Computed values

C on O's site in a stack of orthorhombic Hf0.5Zr0.5O2 between W(001) electrodes with 6.0 more O per nm², topmost electrode plane facing the oxide at interface 1, 1 W + 2 Zr ligands, N_s = 7.5×10¹³ cm⁻² by r²SCAN (remark: one site in one model; the defect moves or rebonds away from this site) → minimum bond length at the C atom (C–W bond) 1.92 Å, net atomic charge of C from Bader analysis -1.45 e